Computed values

| compound | case | method | remark | result |
|---|---|---|---|---|
| clean monoclinic HfO$_{2}$($\bar{1}$11) | ordered monolayer of the phosphonic acid C18H39O3P (R-PO(OH)2 → RPO3H* + H*, R = octadecyl, H* on a surface anion), surface density 4.58 molecules per nm², 2 in each cell | r2SCAN+rVV10 on rev-vdW-DF2 geometries | not checked against measurements; a proton has passed between the heads, so the equation gives their average form | monolayer formation energy per molecule from the uncoated substrate and the vapor (negative values favorable) -4.36 eV |
| clean Cu(100) | ordered monolayer of the phosphonic acid C11H25O3P (R-PO(OH)2 → RPO3H* + ½ H2, R = undecyl), surface density 4.51 molecules per nm², 2 in each cell | BEEF-vdW on rev-vdW-DF2 geometries | not checked against measurements | monolayer formation energy per molecule from the uncoated substrate and the vapor (negative values favorable) -1.96 eV; WF of the uncoated surface 4.73 eV |
| adsorbate-free α-Al$_{2}$O$_{3}$(0001) | ordered monolayer of the amine C18H39N (R-NH2 → RNH2*, R = octadecyl), surface density 3.41 molecules per nm², 2 in each cell | optB88-vdW on rev-vdW-DF2 geometries | not checked against measurements | monolayer formation energy per molecule from the uncoated substrate and the vapor (negative values favorable) -3.86 eV |
| clean Ru(0001) | ordered monolayer of the thiol C11H24S (R-SH → RS* + ½ H2, R = undecyl), surface density 5.29 molecules per nm², 1 in each cell | BEEF-vdW on rev-vdW-DF2 geometries | not checked against measurements | monolayer formation energy per molecule from the uncoated substrate and the vapor (negative values favorable) -2.53 eV; WF of the uncoated surface 5.23 eV |
| bare TiN(100) | ordered monolayer of the carboxylic acid C3H6O2 (R-COOH → RCOO* + ½ H2, R = ethyl), 3.2 molecules per nm², 2 per cell | BEEF-vdW on rev-vdW-DF2 geometries | not checked against measurements | monolayer formation energy per molecule from the uncoated substrate and the vapor (negative values favorable) -2.15 eV; WF of the uncoated surface 3.14 eV |